Computed values

| Compound | Space group | Case | Functional | Remark | Result | experimental value |
|---|---|---|---|---|---|---|
| trigonal ordered In0.75Al0.25As0.5Sb0.5 | P3m1 | - | HISS | - | average volume per atom 29.6 A^3/atom | - |
| tetragonal ordered Mg0.5Hg0.5SnP2 | I-4 | - | WC | doubtful: it includes the strain energy of another functional's geometry | E_f -0.16 eV atom⁻¹ | - |
| cubic O8SiSn6 | F-43m | - | HISS | - | computed Eg^dir 2.842 eV; VRH shear modulus G 24.14 GPa; polycrystalline Young's modulus (Hill) 61.65 GPa; elastic constant C11 67.58 GPa; elastic constant C12 35.25 GPa; elastic constant C44 31.60 GPa | - |
| Lu3Sc3TaO12 | R3 | - | GGA-PBEsol | - | vt (polycrystal) 3.004 km/s; Debye temperature derived from elastic moduli 439.0 K | - |
| monoclinic B4NbTi3 | Cm | - | SevenNet-l3i5 (machine-learned potential) | - | E_f -0.85 eV atom⁻¹ | - |
| monoclinic Mg4PbSe3Te2 | Cm | - | GGA-PBEsol | doubtful | hole conductivity effective mass (directional harmonic mean) 1.335 m₀ | - |
| hexagonal CuPd2Zn6 | P-62m | - | r²SCAN | - | intrinsic resistivity at 300 K 7.9 uOhm cm | - |
| orthorhombic Ge2NiY | Amm2 | - | PET-OMat-S (machine-learned potential) | - | lowest ω_opt(Γ) (< 0 if imaginary) 15.17 cm⁻¹ | - |
| tetragonal O3PbTi | - | - | r²SCAN | without LO-TO splitting | highest-frequency Γ mode without LO–TO splitting 741 cm⁻¹ | highest zone-centre phonon = 794 cm⁻¹ (tetragonal, single crystal, A1(LO3) mode, Raman) |
| hexagonal CrGe2 | P6222 | in the CrSi2 lattice | SevenNet-l3i5 (machine-learned potential) | without LO-TO splitting | highest-frequency Γ mode without LO–TO splitting 368 cm⁻¹ | - |
| hexagonal Ti2Zn | P-62m | in the Ti2Al lattice | HSE | - | computed band gap Eg 0.00 eV | - |
| hexagonal NaPRb2 | P63/mmc | (0001) biaxial strain, ε = -0.75% | PET-OMAD-S (machine-learned potential) | without LO-TO splitting | highest-frequency Γ mode without LO–TO splitting 176 cm⁻¹ | - |
| Zn2SeTe | P-4m2 | - | r²SCAN | - | D_calc 5.477 g cm⁻³; average nearest-neighbor distance 2.522 Å; a-axis length 4.173 Å; lattice parameter c 5.873 Å; minimum distance from Zn to any other atom 2.492 Å | - |
| MgTe | R-3m | +2% uniaxial strain along [11-20], other dimensions held | HSE06+D3 | - | average nearest-neighbor distance 2.790 Å; shortest Te nearest-neighbour distance 2.790 Å; maximum first-shell bond length around tellurium 2.877 Å | - |
| orthorhombic CrRu5 | Cmmm | - | PET-OMat-S (machine-learned potential) | - | bulk elastic modulus 269 GPa | - |
| tetragonal Co4NiPdY6 | I4/mmm | -1.2% uniaxial strain parallel to [100] | HISS | - | computed band gap Eg 0.00 eV | - |